WMo2ReS8, 2D sheet | DFT (LDA) | calculated VBM–CBM gap 0.00 eV